## PtSi (Pnma), free-standing 1.03 nm diameter [010] nanowire, 20 atoms per repeat, as Pt10Si10
RPBE on rescaled r²SCAN geometries results
density of states at the Fermi level: 0.448 states/(eV atom)

## cubic nickel disilicide (Fm-3m), boron atoms randomly occupying silicon lattice sites, 12.1 per 100 lattice sites, or 18% of the Si sites
PBEsol results
density of states at the Fermi level: 0.22 states/(eV atom)

## CuAl (C2/m), randomly placed Cu vacancies, 3.0 per 100 lattice sites, or 6% of the Cu sites
PBEsol results
density of states at the Fermi level: 0.23 states/(eV atom)

## cubic tungsten (Im-3m), free-standing (111) slab, 0.73 nm thick,, 8 atomic layers
r2SCAN results
remark: magnetic here, unlike the bulk, perhaps spuriously; functionals differ widely on its moments
density of states at the Fermi level: 0.629 states/(eV atom)

## Al6Re (Cmcm), randomly placed Re vacancies, 6.1 per 100 lattice sites, or 43% of the Re sites
r²SCAN on PBEsol geometries results
remark: the perfect host distorts too
density of states at the Fermi level: 0.34 states/(eV atom)

## cubic gold (Fm-3m), free-standing (100) slab, 3.1 nm thick,, 15 atomic layers
r2SCAN results
density of states at the Fermi level: 0.275 states/(eV atom)

## tetragonal niobium arsenide (I4_1md), free-standing (112) slab, 0.68 nm thick,, 6 atomic layers, unlike faces with the top one Nb-terminated
r2SCAN results
remark: magnetic here, unlike the bulk, perhaps spuriously; functionals differ widely on its moments
density of states at the Fermi level (broadened, with the Fermi level inside its gap): 0.110 states/(eV atom)

## Mo3Al (Pm-3n), free-standing 0.68 nm thick (100) film, 5 atomic layers, both faces Al/Mo-terminated
RPBE on rescaled r²SCAN geometries results
remark: functionals differ widely on its moments
density of states at the Fermi level: 0.772 states/(eV atom)

## cubic molybdenum (Im-3m), freestanding [100]-oriented nanowire, 0.62 nm in diameter,, 6 atoms per repeat
RPBE on rescaled r²SCAN geometries results
density of states at the Fermi level: 0.947 states/(eV atom)

## MoP (P-6m2), free-standing 1.12 nm thick (10-10) film, 8 atomic layers, unlike faces with the top one P-terminated, with 9.7 N atoms/nm² adsorbed in an ordered layer on the top face
PBEsol on rescaled r²SCAN geometries results
density of states at the Fermi level (per atom of the conductor): 0.450 states/(eV atom)

## hexagonal ruthenium (P6_3/mmc), free-standing (11-20) slab, 0.41 nm thick,, 3 atomic layers
RPBE on rescaled r²SCAN geometries results
remark: functionals differ widely on its moments
density of states at the Fermi level: 1.36 states/(eV atom)

## cubic iridium (Fm-3m), free-standing (100) slab, 2.31 nm thick,, 12 atomic layers
PBEsol + non-self-consistent spin-orbit coupling on rescaled r²SCAN geometries results
density of states at the Fermi level: 1.02 states/(eV atom)

## cubic copper (Fm-3m), free-standing (100) slab, 1.07 nm thick,, 6 atomic layers, with 7.8 F atoms/nm² adsorbed in an ordered layer on the top face
RPBE on rescaled r²SCAN geometries results
density of states at the Fermi level (per atom of the conductor): 0.255 states/(eV atom)

## cubic nickel monoaluminide (Pm-3m), nitrogen atoms inserted at random interstitial positions, 2.8 per 100 lattice sites
LDA on PBEsol geometries results
density of states at the Fermi level: 0.37 states/(eV atom)

## RuAl (Pm-3m), free-standing 0.63 nm thick (110) film, 3 atomic layers, with 7.9 N atoms/nm² adsorbed in an ordered layer on the top face
PBEsol on rescaled r²SCAN geometries results
density of states at the Fermi level (per atom of the conductor): 0.706 states/(eV atom)

## hexagonal cobalt (P6_3/mmc), freestanding [2-1-10]-oriented nanowire, 0.46 nm in diameter,, 4 atoms per repeat
PBEsol results
density of states at the Fermi level: 1.51 states/(eV atom)

## cubic cobalt disilicide (Fm-3m), free-standing (110) slab, 0.75 nm thick,, 4 atomic layers
PBEsol on rescaled r²SCAN geometries results
density of states at the Fermi level: 0.571 states/(eV atom)

## tetragonal titanium trialuminide (I4/mmm), free-standing (112) slab, 0.69 nm thick,, D022 structure, 3 atomic layers
r2SCAN results
remark: magnetic here, unlike the bulk, perhaps spuriously; functionals differ widely on its moments
density of states at the Fermi level: 0.448 states/(eV atom)

## tetragonal pentatungsten trisilicide (I4/mcm), tungsten atoms randomly occupying silicon lattice sites, 6.2 per 100 lattice sites, or 17% of the Si sites
LDA on PBEsol geometries results
density of states at the Fermi level: 0.59 states/(eV atom)

## cubic niobium (Im-3m), free-standing (110) slab, 0.47 nm thick,, 2 atomic layers
PBEsol + non-self-consistent spin-orbit coupling on rescaled r²SCAN geometries results
density of states at the Fermi level: 1.42 states/(eV atom)

## cubic rhodium (Fm-3m), free-standing (100) slab, 1.33 nm thick,, 7 atomic layers
PBEsol + non-self-consistent spin-orbit coupling on rescaled r²SCAN geometries results
density of states at the Fermi level: 1.30 states/(eV atom)

## cubic silver (Fm-3m), freestanding [110]-oriented nanowire, 1.03 nm in diameter,, 14 atoms per repeat
PBEsol + non-self-consistent spin-orbit coupling on rescaled r²SCAN geometries results
density of states at the Fermi level: 0.258 states/(eV atom)

## PtAl (P213), free-standing 1.09 nm diameter [111] nanowire, 54 atoms per repeat, as Al27Pt27
PBEsol + non-self-consistent spin-orbit coupling on rescaled r²SCAN geometries results
remark: partly reconstructed from the ideal cut
density of states at the Fermi level: 0.466 states/(eV atom)

## cubic rhodium aluminide (Pm-3m), freestanding [100]-oriented nanowire, 1.16 nm in diameter,, 24 atoms per repeat, as Al12Rh12
PBEsol on rescaled r²SCAN geometries results
density of states at the Fermi level: 0.401 states/(eV atom)

## HfN (Fm-3m), randomly placed Hf vacancies, 2.9 per 100 lattice sites, or 6% of the Hf sites
LDA on PBEsol geometries results
density of states at the Fermi level: 0.28 states/(eV atom)

## cubic AlIr (Pm-3m), freestanding [111]-oriented nanowire, 0.96 nm in diameter,, 28 atoms per repeat, as Al14Ir14
PBEsol + non-self-consistent spin-orbit coupling on rescaled r²SCAN geometries results
remark: functionals differ widely on its moments
density of states at the Fermi level: 0.603 states/(eV atom)

## tetragonal tantalum arsenide (I4_1md), freestanding [110]-oriented nanowire, 0.95 nm in diameter,, 20 atoms per repeat, as Ta10As10
PBEsol + non-self-consistent spin-orbit coupling on rescaled r²SCAN geometries results
remark: partly reconstructed from the ideal cut
density of states at the Fermi level: 0.474 states/(eV atom)

## Al (Fm-3m), randomly placed Si atoms on Al sites, 5.8 per 100 lattice sites
r²SCAN on PBEsol geometries results
density of states at the Fermi level: 0.38 states/(eV atom)

## tetragonal titanium aluminide (P4/mmm), random vacancies on the Ti sublattice, 2.9 per 100 lattice sites, or 6% of the Ti sites
PBEsol results
density of states at the Fermi level: 0.92 states/(eV atom)

## HfAl (Cmcm), randomly placed Al vacancies, 6.2 per 100 lattice sites, or 12% of the Al sites
r²SCAN on PBEsol geometries results
density of states at the Fermi level: 0.63 states/(eV atom)

## cubic scandium trialuminide (Pm-3m), free-standing (100) slab, 1.02 nm thick,, 5 atomic layers, both faces Al-terminated, with 6 N atoms/nm² adsorbed in an ordered layer on the top face
r2SCAN results
density of states at the Fermi level (per atom of the conductor): 0.291 states/(eV atom)

## W54Si36N10 in the amorphous state, melt-quenched
PBEsol results
remark: a learned potential made the glass
density of states at the Fermi level: 0.48 states/(eV atom)